First-principles data

Calculations on an In atom (with a share of the trapped electrons; neighbours O at 2.18, 2.18, 2.18 and 2.21 Å; nearest metal In at 2.82 Å; 1.88 Å from the defect) at an O vacancy with one H 2.6 Å away (charge -1; as H on metal; the missing O was bonded to 2 In and 1 Ga; the metals nearest to the vacant site are In at 1.4 Å, In at 1.9 Å, Ga at 2.2 Å, In at 3.4 Å and In at 3.4 Å) in amorphous indium gallium oxide with an atomic In:Ga ratio of 2:1 with HSE06 ΔSCF on r2SCAN geometries (remark: not checked against measurements; a learned potential made the glass; metals trap two of the electrons, and in HSE06 such forms are almost never as stable as charge +1; without the cell's charged background, about 0.2 eV higher per unit of positive charge) yield an indium 3d core-level binding energy minus its mean value in the film without defects of -0.25 eV.

Calculations on Hf_Au at the (111) CTB in cubic Au in Fm-3m, cubic with r2SCAN (VASP) (remark: this method missed its lab check) yield a Δγ per 1% of sites (dilute random solution estimate) of 0.9 mJ/m².

Calculations on an ordered monolayer of the alkyne C20H38 (R-C≡CH → RCC* + ½ H2, R = octadecyl) on bare Ta(110) (5.21 molecules per nm², 2 per cell) with BEEF-vdW on rev-vdW-DF2 geometries (remark: this kind of calculation missed its lab check; such changes were mostly too negative) yield a work-function modification Δϕ due to the coating of -0.84 eV.

Calculations on the recoil ejection of F from the surface of clean Mo(100) surface after addition of 20.2 F/nm² (0.79 nm² slab at 0 K, outermost F launched along the outward normal, 1 bond to substrate Mo) with RPBE on r2SCAN geometries (remark: the same calculation in r2SCAN missed its lab check on differences between elements' cohesive energies; may be of another electronic state than r2SCAN's; not converged with the k-mesh) yield a frozen-geometry removal energy E_rem of neutral F of 5.61 eV.

Calculations on migration of the S interstitial in cubic Co in Fm-3m, cubic (FM, p(H2S) = p(H2) = 1 bar, dilute limit assumed, compound formation neglected) with r2SCAN + harmonic transition-state theory on rescaled RPBE geometries and vibrations (remark: not checked against measurements; this functional tends to overestimate metals' moments) yield a log₁₀ of the permeability Φ (atoms m⁻¹ s⁻¹) at 100 °C of -36.7, a log₁₀ of the permeability Φ (atoms m⁻¹ s⁻¹) at 400 °C of -11.3 and a log₁₀ of the permeability Φ (atoms m⁻¹ s⁻¹) at 800 °C of 0.7.

With r2SCAN on HSE06 geometries, we obtain for a Si–Al defect pair (Si_Hf–Al_Hf) in HfZrO4 in Pc, monoclinic (polar orthorhombic phase, Hf and Zr in alternate (001) planes, charge 0, spin 1/2, about C1 symmetry, nucleus: Hf with 7 O at 2.05 to 2.37 Å, 3.6 Å from the atom with the most spin) (remark: a lower, rearranged state exists) an integrated spin magnetization in the atom's Voronoi volume of 0.001 electrons.

Calculations on an extra B atom in amorphous Ru50Ta50 (in one cell, at the most stable site, with nearby atoms Ru 2.09, Ru 2.12, Ru 2.13, Ta 2.36, Ru 2.44, Ta 2.47, Ta 2.54, Ta 2.81 Å away) with DFT (r2SCAN) (remark: a learned potential made the glass) yield a lowest of the three B vibrational frequencies with host atoms fixed of 369 cm-1, a B vibrational frequency (host atoms fixed, middle of three modes) of 501 cm-1 and a B vibrational frequency (frozen host, highest of three modes) of 653 cm-1.

Calculations on a Li substitutional (Li_Zr) in hexagonal Zr in P6_3/mmc, hexagonal with RPBE on r2SCAN geometries (remark: not checked against measurements) yield a dissolution energy of Li, referenced to bulk Li of 0.64 eV.

Calculations on interstitial Mo in MgZnO2 in Pmc21 (an ordered alloy) with r2SCAN with HSE06 band edges (remark: a lower state may be missing; less sure for a partly filled d or f shell; an unsure finite-size correction; a charge may not be stable; the host's gap may be too narrow) yield a charge-state transition level (+2/+3) referenced to the VBM of 1.91 eV and a charge-state transition level (+2/+3) under the CBM of 1.96 eV.

Calculations on TiO2 (anatase, 16 f.u.) with Er on 1 of the Ti sites and F on 1 of the O sites (lowest-energy arrangement found, stress-free, space group Pmm2, ideal anatase cell axes with a ≤ b, single domain at 0 K and fixed strain) with DFT-LDA (remark: the same calculation in r2SCAN+rVV10 missed its lab check; functionals disagree on whether it's polar; the cell is polar, so this may be a frozen ferroelectric's response) yield a large-signal permittivity along b over ±1 MV/cm of 74.7, an induced polarisation along the b axis at 1 MV/cm of 6.53 μC/cm2 and an energy stored per unit volume in a 1 MV/cm field parallel to b of 2.71 J/cm³.

With DFT (r2SCAN), we obtain for an ordered alloy with Sb on 1 of 16 Cu sites in Cu in Fm-3m (neutral Cu15Sb cell of symmetry Im-3m) (remark: good to about 1 Å³) a misfit volume per Sb solute atom with respect to the pure host of 11.5 Å³.

Calculations on a Ga atom (bonded to 5 O; 2.62 Å from the defect) at interstitial H (charge +1; as a hydroxyl; nearest metals Ga at 2.5 Å, In at 2.6 Å, Ga at 2.6 Å, Ga at 2.7 Å and In at 2.8 Å) in amorphous indium gallium oxide with an atomic In:Ga ratio of 1:5 with DFT (r2SCAN) (remark: such values missed their lab check; a learned potential made the glass; the sign means little, as η is near 1) yield a C_Q(⁷¹Ga) of 16.5 MHz and a quadrupolar asymmetry of 0.94.

With HSE06 on r2SCAN+rVV10 geometries, we obtain for polar Pca2₁ HfO2 with cation-site fractions of 6.25% Al and 6.25% Ta ((001) film, 0% biaxial strain, Hf28Al2Ta2O64 SQS cell, homogeneous polarization switching via Pbcm with O crossing the cation planes) a calculated band gap Eg (at the transition state) of 5.33 eV.

With HISS, we obtain for a substitutional N impurity at the O site (N_O) in monoclinic ZrO2 in P2_1/c, monoclinic (O sublattice position coordinated by 3 Zr atoms, mean separation 2.09 Å, total spin magnetization 1 μB (charge state +2), 0 μB (charge state +1), metastable state of the +1 defect) (remark: it has rearranged away from the named sites; one charge is never the lowest (negative U); the host also self-traps holes; such values missed their lab check) an Eem for hole capture at q = +1 (vertical, if radiative) of 0.99 eV and a vertical hole photoionization energy of the defect in charge state +2 of 4.18 eV.

Calculations on the gas-phase protolysis Ir(acac)(CO)2 + CH3CH(CH3)OH → Ir(CH3CH(CH3)O)(CO)2 + Hacac (Hacac: acetylacetone (enol), acac: acetylacetonate) with PBE0-D3(BJ)//ωB97X-D3(BJ) (remark: the same calculation in ωB97M-V missed its lab check on transition metals' reaction enthalpies) yield a heat of reaction ΔH at 298 K of 130.8 kJ mol⁻¹.

With HSE06 on r2SCAN geometries, we obtain for an In atom (bonded to 6 O at 2.12 to 2.31 Å) in amorphous phase of In-Ga-Zn-O with 2:1:2 cation stoichiometry (defect-free, melt-quenched sample 6) (remark: such values missed their lab check, which had only other elements; a learned potential made the glass) a ¹¹⁵In nuclear quadrupole coupling constant (C_Q) of -103 MHz.